Computed values

## amorphous In-Ga-Zn oxide (In:Ga:Zn = 1:3:2), O atom (bonded to 2 Ga and 1 Zn; 2.06 Å from the defect) at an O vacancy holding two H (charge +2; as one H on metal and a hydroxyl; the missing O was bonded to 1 Ga and 3 Zn; nearest metals Zn at 1.8 Å, Zn at 1.9 Å, Ga at 2.2 Å, Zn at 2.9 Å and Ga at 3.3 Å)
r2SCAN results
remark: not checked against measurements; a learned potential made the glass; without the cell's charged background, about 0.2 eV higher per unit of positive charge; with the core hole its sign may differ
initial-state chemical shift of the O 1s binding energy from its mean in the defect-free film: -0.06 eV
ΔEB(O 1s, initial state) with respect to the same site in the defect-free cell: 0.10 eV

## the reaction CH2OH* → CH2* + OH* on Al/Cu-terminated θ-CuAl2(101)
rev-vdW-DF2 results
C–O distance in the transition state, breaking bond: 2.15 angstrom
ν_imag of the transition state (magnitude, slab frozen): 275 1/cm
net Bader charge on the adsorbate in the activated complex: -0.89 e
zero-point energy contribution to the forward activation barrier: -0.11 eV

## SiHCl₂ on Ru/Si-terminated CsCl-type RuSi(110) precovered with 14.4 Si atoms per square nanometre, slab cell with a surface area of 0.97 nm²
rev-vdW-DF2 results
shortest bond between an Si atom of the adsorbate and an Si atom of the surface: 2.35 angstrom
internal Cl-Si bond length of the adsorbate: 2.08 angstrom
internal Si-H bond length of the adsorbate: 1.49 angstrom

## polar orthorhombic (Pca21) Hf0.5Zr0.5O2 with Ge on 6.25% of the cation sites and Ti on 6.25% of the cation sites, stress-free, one quasi-random Hf14Zr14Ge2Ti2O64 cell, uniform polarization reversal through the tetragonal structure
r²SCAN+rVV10 results
volume per cation at the transition state: 33.45 Å3
calculated band gap (at the transition state): 3.49 eV

## interstitial Pt in amorphous Si₂N₂O, q = -1, midgap Fermi level, mean over the most stable site in each supercell
HSE06 on r²SCAN geometries results
remark: not checked against measurements; a learned potential made the glass
E_sol (ref. free Pt atom): -2.44 eV

## silicon (100) surface (2×1) whose dimers each carry one hydrogen atom and one NH₂ group, with all the groups on the same side of the row, surface N atom (bonded to H and Si, and to C of the adsorbate; level with the adsorbate-free surface's top heavy atom) beside reacted CF2 (turned into CHF2 (with H from the slab, on N)), coverage = 0.85/nm2
r²SCAN ΔSCF on r²SCAN+rVV10 geometries results
remark: other products may be lower
binding energy Eb of the nitrogen 1s level with respect to the vacuum level of the surface without adsorbates (calibrated to one measured line): 403.21 eV

## hydroxylated m-HfO₂(1̄11) with 2.3 terminal OH, 2.3 bridging OH and 2.3 H₂O per nm², surface Hf atom (bonded to 6 O, and to O of the adsorbate; 2.0 Å below the adsorbate-free surface's top heavy atom) beside intact adsorbed EtOH, coverage = 0.76/nm2
r²SCAN ΔSCF on r²SCAN+rVV10 geometries results
remark: its lab check passed, but had no case like this; its calibration, in a metal, may not carry over; less sure for a transition metal in a compound
binding energy Eb of the hafnium 4f7/2 level with respect to the vacuum level of the surface without adsorbates (calibrated to one measured line): 21.11 eV

## cubic Cu (copper) in No. 225, Co_Cu-N_i pair, supercell of 108 sites, pair distance 4.03 Å, 1 shared host neighbour, N with 6 neighbouring Cu
PBEsol on rescaled r²SCAN geometries results
remark: not checked against measurements
binding energy (positive for attraction): 0.015 eV